DFT results

Lu3ScCr6O24 in C2 was studied in r2SCAN meta-GGA, where its formation enthalpy equals -2.42 eV/atom.
Within TASK, IrPO4 in Cmcm is found to have a theoretical offset of the lowest direct gap above the band gap from the TASK meta-GGA of 0.06 eV.
Within r2SCAN meta-GGA, Sc2Zr2GeSi2Se in Pmmn is found to have a shear modulus G of 59 GPa and a tensile modulus of 149 GPa.
Within r2SCAN meta-GGA, Ti2Be3Ga(11-22) surface in P6_3/mmc is found to have a vacuum work function of 4.11 eV.
Within r2SCAN meta-GGA, TiMnAl in Imma is found to have a mean atomic volume of 15.4 Å³ per atom.
Within r2SCAN meta-GGA, interstitial H in ZrZn3 in P63/mmc is found to have a binding energy (BE) of one additional H atom of -0.09 eV, a volume occupied by a single inserted H atom of 1.4 Å³ and a change in total magnetic moment of the cell on adding one H atom of 0.00 μB.
Within r2SCAN, from the Fermi surface, NiRu3Al4 in P4/mmm is found to have an average plasma frequency of 4.98 eV.
Y4Ir5 in P63/mmc was studied in r2SCAN meta-GGA, where its mean atomic volume equals 21.1 Å³ per atom.
Ge2S3 in P-31m was studied in HSE06 hybrid DFT, where its mean atomic volume equals 28.9 Å³ per atom.
Y6Ir2O in P2_1/c was studied in r2SCAN meta-GGA, where its mean atomic volume equals 23.6 Å³ per atom.
Measurements on NiSn (phase not stated) find a formation enthalpy of -62.7 kJ/mol (298 K). NiSn in P6_3/mmc was studied in r2SCAN meta-GGA, where its formation enthalpy equals -0.21 eV/atom.
Within r2SCAN meta-GGA, ZrNiH3 in Cmcm is found to have a shear modulus G of 74 GPa and a tensile modulus of 192 GPa.